Simulation summary

compound; symmetry; case; observed; theory; remark; result
orthorhombic CrGa2Sb2; Ibam, orthorhombic; (010) facet, 17.5 Å thick; -; GGA-PBEsol; -; electron work function 4.47 eV
α-TeO2; P41212; Ir substituting for Te, 1 in 8; undoped TeO2 (α, P41212): optical gap = 3.75 eV; RS-DDH; doubtful; "computed maximum gap around the Fermi energy 1.779 eV; computed energy gap between occupied and unoccupied states 1.779 eV"
Ti5In11; P4mm; Hg substituting for In (site 1 of 7), 1 in 22; -; PET-OMAD-S (machine-learned potential); -; substitutional energy 0.06 eV
cubic Nb6PtAl; Pm-3, cubic; neutral platinum antisite on the niobium site, 32-atom supercell; -; GGA-PBEsol; -; average DOS within approximately ±0.4 eV of the Fermi level 1.041 states/eV per atom
rhombohedral Sr2AsCl; R-3m, rhombohedral; -; -; GGA-PBEsol; -; ΔHf -1.71 eV/atom
tetragonal ordered TiIn0.5Ga0.5; P4/mmm, tetragonal; neutral indium monovacancy, 32-atom simulation cell, with respect to the elemental phases; -; HSE; doubtful: it includes the strain energy of another functional's geometry; energy of formation 2.37 eV
triclinic SbAs3N4O4; P1, triclinic; -; -; GGA-PBEsol; -; "hole effective mass (harmonic mean over directions) 2.105 m0; shear modulus (VRH average) 19.48 GPa; VRH Young's modulus 48.88 GPa; highest Gamma-point phonon wavenumber of the calculated cell 941.6 1/cm; formation energy referenced to the Cc phases of SbNO and AsNO 0.609 meV atom⁻¹; Poisson's ratio (Voigt–Reuss–Hill average) 0.255"
rock-salt CrN; Fm-3m; -; formation enthalpy = -117.2 kJ/mol (298 K); r²SCAN; not the ground state; ΔHf -0.74 eV/atom
tetragonal Ag2InBS4; I-4, tetragonal; (100) facet, 8.3 Å thick; -; r²SCAN; -; VBM depth below vacuum 5.80 eV
MgSbSe3; R-3; -; -; r2SCAN+rVV10; -; median ħω of optical transitions 4.406 eV
NiTeO2; R-3m; neutral Te-on-Ni antisite, 32-atom cell; -; GGA-PBEsol; doubtful; total magnetic moment per cell 1.874 Bohr magnetons
orthorhombic BaAg2HfSe4; I222, orthorhombic; (001) facet, 8.5 Å thick; -; HSE; -; surface formation energy 0.18 J/m²